Simulation summary

orthorhombic LiLa2HfS5 (#36); DFT-r2SCAN; shortest Li–S bond length: 2.29 Å; shortest Hf–S bond length: 2.42 Å; shortest La–S bond length: 2.89 Å
orthorhombic Y2NiRuAl (#44); DFT-r2SCAN; plasma energy: 3.29 eV; vF,rms: 3.66 ×10⁵ m/s; resistivity–mean free path product (ρλ): 18.5 ×10⁻¹⁶ Ω m²; min. plasma freq.: 2.34 eV; maximum Drude plasma frequency: 4.46 eV; figure of merit ρλ along the optimal transport axis: 11.6 ×10⁻¹⁶ Ω m²